Simulation summary

Formula, Theory, Bulk modulus [GPa], experimental value
rutile manganese dioxide, r²SCAN, 256, "bulk modulus 260 GPa (pyrolusite, isothermal)"
TiAl3-type HfGa₃, r²SCAN, 114, -